Simulation summary

LAK on r²SCAN geometries gives a Ga atom (bonded to 4 O at 1.81 to 1.89 Å) in amorphous InGaZnO4 of low density (4.75 g/cm³) (defect-free, quenched sample 1) (remark: such values missed their lab check; a learned potential made the glass) a quadrupole coupling C_Q of ⁷¹Ga of -15.0 MHz.
r²SCAN gives a Ga atom (bonded to 4 O; 3.55 Å from the defect) at interstitial H (charge -1; as a hydroxyl; nearest metals Ga at 2.5 Å, Ga at 2.5 Å, Ga at 2.6 Å, Ga at 2.7 Å and Ga at 2.7 Å) in non-crystalline Ga2O3 (remark: such values missed their lab check; a learned potential made the glass; metals trap two of the electrons, and in HSE06 such forms are almost never as stable as charge +1; includes a lasting rearrangement of the glass) a quadrupole coupling C_Q of ⁷¹Ga of 11.4 MHz and a field-gradient asymmetry η of 0.79.
HSE06 on r²SCAN geometries gives a Ga atom (bonded to 4 O; 3.57 Å from the defect) at an O vacancy (charge +2; the missing O was bonded to 3 Ga; nearest metals Ga at 2.0 Å, Ga at 2.2 Å, Ga at 2.4 Å, Zn at 3.1 Å and Ga at 3.1 Å) in a-GaZnO (Ga:Zn = 2:1) (remark: such values missed their lab check; a learned potential made the glass) a quadrupole coupling C_Q of ⁷¹Ga of 23.7 MHz.
r²SCAN predicts that a Ga atom (bonded to 4 O; 3.88 Å from the defect) at an O vacancy (charge +2; the missing O was bonded to 1 In, 1 Ga and 2 Zn; nearest metals In at 2.4 Å, Zn at 2.5 Å, Zn at 2.8 Å, Ga at 3.0 Å and Ga at 3.3 Å) in amorphous In-Ga-Zn oxide (In:Ga:Zn = 1:3:2) (remark: such values missed their lab check; a learned potential made the glass) has a quadrupole coupling C_Q of ⁷¹Ga of 19.4 MHz and a field-gradient asymmetry η of 0.55.
HSE06 on r²SCAN geometries predicts that a Ga atom (bonded to 4 O; 2.94 Å from the defect) at interstitial H (charge -1; as a hydroxyl; nearest metals Ga at 2.4 Å, In at 2.6 Å, In at 2.7 Å, Ga at 2.8 Å and Ga at 2.9 Å) in a-InGaO (In:Ga = 1:1) (remark: such values missed their lab check; a learned potential made the glass; the structure isn't a minimum in HSE06; metals trap two of the electrons, and in HSE06 such forms are almost never as stable as charge +1; includes a lasting rearrangement of the glass) has a quadrupole coupling C_Q of ⁷¹Ga of 16.5 MHz.
r²SCAN gives a Ga atom (bonded to 4 O; 3.24 Å from the defect) at an O vacancy holding one H (charge +1; as H on metal; the missing O was bonded to 2 Ga and 2 Zn; nearest metals Ga at 1.9 Å, Zn at 2.0 Å, Zn at 2.3 Å, Ga at 2.4 Å and Ga at 3.2 Å) in a-GaZnO (Ga:Zn = 5:1) (remark: such values missed their lab check; a learned potential made the glass) a quadrupole coupling C_Q of ⁷¹Ga of 10.4 MHz and a field-gradient asymmetry η of 0.18.